At the SOGGA level, NbNiCo4 in F-43m shows a net magnetic moment μ of 0.64 Bohr magnetons per atom.

According to HSE, the Ti-Mn-Pt compound TiMnPt<sub>2</sub> in I4/mmm has a net magnetic moment μ of 1.16 Bohr magnetons per atom.

At the r²SCAN level, Ni<sub>2</sub>Cl<sub>5</sub>F<sub>3</sub> in Cm (on the lattice of Pd2Cl5F3) shows a net magnetic moment μ of 0.20 Bohr magnetons per atom.

According to GGA-PBEsol, the copper nickel lead oxide Cu<sub>2</sub>NiPbO<sub>4</sub> in P2/m (on the lattice of Cu2NiSnO4) has a net magnetic moment μ of 0.24 Bohr magnetons per atom.

At the LDA (VWN) level, MnAu4 in I4/m shows a net magnetic moment μ of 0.82 Bohr magnetons per atom. Experimentally, MnAu4 (I4/m) has a saturation moment per atom of 0.83 μB (Ni4Mo type, 0 K, ordered state).

At the mBEEF level, the manganese palladium platinum oxide MnPdPt<sub>2</sub>O<sub>6</sub> in Cmmm (remark: not the ground state) shows a net magnetic moment μ of 0.50 Bohr magnetons per atom.

According to optB88-vdW, ordered MnAl<sub>0.5</sub>In<sub>0.5</sub> in P4/mmm has a net magnetic moment μ of 1.35 Bohr magnetons per atom.

At the r²SCAN level, Co2Al2SiGe in Imma shows a net magnetic moment μ of 0.17 Bohr magnetons per atom.